Crystal; Space group; System; Theory; Result
3C-silicon carbide; -; defect pair of a phosphorus-for-silicon substitution and a missing carbon atom (P_Si–V_C), 3C polytype, charge +2, spin 1/2, about C3v symmetry, nucleus: C with 1 P at 1.82 Å and 3 Si at 1.91 Å, 1.82 Å from the atom with the most spin, mean of 3 alike; HSE06; "A_iso(¹³C) 15.9 MHz; dipolar ¹³C hyperfine coupling constant T (A∥ = a_iso + 2T) 5.56 MHz; net spin within the atom's Voronoi cell 0.051 electrons; net s-electron spin within the atom's projector augmented-wave sphere 0.003 electrons; p-projected spin magnetization within the atom's PAW sphere 0.026 electrons"
C; Fd-3m; Hg on C's site, charge +1, spin 3/2, about Td symmetry, nucleus: C with 4 C at 1.54 to 1.56 Å, 2.56 Å from the atom with the most spin, mean of 12 alike; PBEsol on HSE06 geometries; "A_iso(¹³C) 2.66 MHz; dipolar ¹³C hyperfine coupling constant T (A∥ = a_iso + 2T) -0.35 MHz; net spin within the atom's Voronoi cell 0.014 electrons"